DFT results

Task: estimate the transition-state theory on optB88-vdW//r2SCAN+rVV10 (no better than guessing on published processes) result for the initial uptake of B2H6 with no inhibitor on Ge(100) (bare, buckled dimers, p(2×2)) vs. SiO$_{2}$ (amorphous, 4.1 OH nm⁻²) (precursor pressure of 10 Pa) (remark: r2SCAN+rVV10 missed its lab check on sticking probabilities; first steps on ideal surfaces, not a film's selectivity; one patch of a glass that a learned potential made; the limits are for a further step that takes 1 s or no time; the slab has a lower form; this approach missed its lab check on selectivity).
Answer: lower-limit uptake-rate ratio of bare germanium to SiO$_{2}$ at 400 °C (log10 scale) -1.5, lower-limit uptake-rate ratio of bare germanium to SiO$_{2}$ at 500 °C (log10 scale) -2.9, lower-limit uptake-rate ratio of bare germanium to SiO$_{2}$ at 600 °C (log10 scale) -4.0, upper limit of the log10 uptake rate ratio, bare Ge vs. SiO$_{2}$, at 400 °C 2.5, upper limit of the log10 uptake rate ratio, bare Ge vs. SiO$_{2}$, at 500 °C 2.3 and upper limit of the log10 uptake rate ratio, bare Ge vs. SiO$_{2}$, at 600 °C 2.2